When the band of the O-H stretch of OH bonded to Si (one mode per cell) at the reacting site before the step Si-O-H* + HfCl4 → Si-O-HfCl3* + HCl (earlier: SiCl4 binds at O-H and loses Cl as HCl, then H2O replaces the grafted group's Cl with OH, releasing HCl (three times)) on α-cristobalite SiO2(101) with 4.9 single silanols per nm² (1.6 nm² cell) is calculated with r2SCAN+rVV10 (remark: such values missed their lab check in r2SCAN+rVV10), the harmonic wavenumber is 3859 cm-1, the anharmonic wavenumber (Morse estimate) is 3675 cm-1 and the harmonic wavenumber with D in place of H is 2810 cm-1. When the reaction Ti-O + NH3 → Ti-NH2 + H-O of one molecule with one Ti-O bond in amorphous TiSi2O6 network (single site chosen for a low-energy product: bond length 2.18 Å, Ti under attack bound to 6 O, departing O bound to 3 Ti with angles of 92° and 98° to that bond) is calculated with r2SCAN+rVV10 (remark: a learned potential made the glass; other bonds change too), the zero-point correction to the energy of the molecule beside the bond before it reacts (relative to the free gas and the empty glass) is 0.14 eV, the zero-point correction to the transition-state energy (relative to the free gas and the empty glass) is 0.00 eV and the zero-point correction to the reaction energy (from the free gas and the empty glass) is 0.10 eV. We ran PBEsol on Se at the Cu(111)/TiN(111) coincidence interface with N-terminated TiN (1 solute per 0.66 nm², 4:3 surface unit cell match, twist angle 30°, TiN strain -2.4% and -2.4%) (remark: not checked against measurements; an idealized interface, with no sites tried inside the TiN) and found that its segregation energy from a substitutional site in bulk Cu (negative if bound) (most stable site) is 0.11 eV. When an ordered monolayer of the thiol C2H6S (R-SH → RS* + ½ H2, R = ethyl) on uncoated RuAl(110) substrate (grafting density 5.32 molecules/nm², 2 per simulation cell) is calculated with rev-vdW-DF2 (remark: this kind of calculation missed its lab check; r2SCAN+rVV10's magnetism here may be an artefact), the monolayer thickness (from the uncoated surface's top atom to the molecules', not counting H) is 4.2 Å.